rev-vdW-DF2 on r2SCAN+rVV10 geometries gives one Mo atom adsorbed on 4% biaxially tensile-strained free-standing monolayer h-BN with a single B vacancy (remark: the same calculation in r2SCAN+rVV10 missed its lab check) a binding energy at the most stable site, relative to the free atom (positive = bound) of 10.01 eV, a saddle-point energy for permeation relative to the free atom of -9.01 eV, an energy at the global minimum site vs. adatom on the pristine sheet of -9.73 eV and an energy relative to an adatom on the pristine sheet at the transition state for passing through of -8.73 eV.
r2SCAN-D4//ωB97X-D3(BJ) predicts that dissociative electron attachment to gas-phase GaH2(NiPr2) yielding GaH(NiPr2)⁻ + H (remark: not checked against measurements) has a 0 K thermochemical threshold energy of 2.04 eV.
r2SCAN gives Zn(Al) in titanium trialuminide (TiAl3) (I4/mmm, #139) (the lowest of the inequivalent sites, rich limits set by the pure elements or spontaneous vacancies, ignoring other compounds) (remark: not checked against measurements) a solution energy of Zn under Ti-rich conditions, relative to bulk Zn of -0.05 eV and a solution energy of Zn under Al-rich conditions, relative to bulk Zn of 0.53 eV.
r2SCAN+rVV10 predicts that a substrate-free HfO2 film 5 cation layers thick, cut parallel to the (111) plane of the cubic Fm-3m crystal (with 2 H2O taken up on each face per 44 Å² cell) (remark: not checked against measurements; the film left that phase as it relaxed, and what it became depends on the search) has a mean bond distance from surface OH to its 3 neighbouring cations of 2.32 Å and a ⟨q_Bader⟩ of μ_3-OH at the surface of -0.69 e.
PBEsol on r2SCAN geometries predicts that Sc_Ir at the (110) APB in AlIr (Pm-3m, #221) (with a shift of 1/2[1-11], after sliding sideways from the ideal structure) (remark: not checked against measurements) has a segregation energy at the site closest to the fault plane (negative = bound) of -1.101 eV.
B2GP-PLYP-D3(BJ)//ωB97X-D3(BJ) gives the gas-phase dissociative ionization e⁻ + SiMe2(iPr) → SiMe2 + iPr⁺ + 2 e⁻ (remark: not checked against measurements) a 0 K thermochemical threshold energy of 9.71 eV.
PBEsol predicts that the tetragonal (P42/nmc) phase of HfO2 with cation-site V on 6.25% of cation sites and anion-site N on 3.12% of anion sites (stress-free, one quasi-random Hf30V2O62N2 cell) (remark: not checked against measurements; the tetragonal cell is distorted, and is tetragonal only on average) has an average high-frequency dielectric constant ε_∞ of 5.41.
rev-vdW-DF2//r2SCAN+rVV10 gives the reaction O-H* + Hf(MeCp)2Me(OMe) → O-Hf(MeCp)2(OMe)* + CH4 (Hf(MeCp)2Me(OMe) = methoxo(methyl)bis(methylcyclopentadienyl)hafnium) at a full inhibitor layer of trimethoxy(propyl)silane (bound by Si(nPr)(OMe)3 + H* → SiC5H13O2* + CH4O; 2.8 per nm²), less one molecule per cell, on a-SiO2 (4.1 OH/nm²) (1.45 nm² cell) (remark: not checked against measurements; an unconfirmed saddle; one patch of a glass that a learned potential made; the slab has a lower form) an energy of the transition state with respect to the separated reactants of 0.40 eV, an energy barrier with respect to the adsorbed state of 1.18 eV and a transition-state destabilization by the inhibitor (positive if raised), inhibited minus uninhibited surface at their respective best sites of 1.12 eV.